Computed values

Crystal  Symmetry  System  Functional  Remark  Result
Ru  P63/mmc, No. 194  free-standing (10-10) slab, 1.17 nm thick,, atomic layers: 10, termination: Ru on both faces, cut 0.78 Å above the adjacent layer, top-face adsorbate: ordered O, 8.7 at./nm²  PBEsol on rescaled r2SCAN geometries  functionals differ widely on its moments  max. site magnetic moment 0.14 Bohr magnetons; minimum atomic magnetic moment m_min (negative when opposite to the largest moment) 0.00 Bohr magnetons; Σμ_i over all atoms in the 11-atom cell 0.17 Bohr magnetons
RuAl  Pm-3m  free-standing 1.17 nm diameter [100] nanowire, 24 atoms per repeat, as Al12Ru12  DFT (r2SCAN)  magnetic here, unlike the bulk, perhaps spuriously; functionals differ widely on its moments  max. site magnetic moment 1.14 Bohr magnetons; minimum atomic magnetic moment m_min (negative when opposite to the largest moment) -0.60 Bohr magnetons; Σμ_i over all atoms in the 24-atom cell 1.27 Bohr magnetons
Co  Fm-3m, No. 225  cleavage along the (100) plane, cleaved between atomic layers spaced 1.73 Å apart  DFT (PBEsol)  -  maximum atomic moment m_max at a rigid cleavage opening of 1.05 Å 1.85 Bohr magnetons; maximum atomic moment m_max at a rigid cleavage opening of 1.4 Å 1.87 Bohr magnetons; maximum atomic moment m_max at a rigid cleavage opening of 1.9 Å 1.88 Bohr magnetons; maximum atomic moment m_max at a rigid cleavage opening of 2.6 Å 1.87 Bohr magnetons; maximum atomic moment m_max at a rigid cleavage opening of 3.6 Å 1.87 Bohr magnetons; largest local moment μ_max in the unrelaxed, widely separated halves 1.86 Bohr magnetons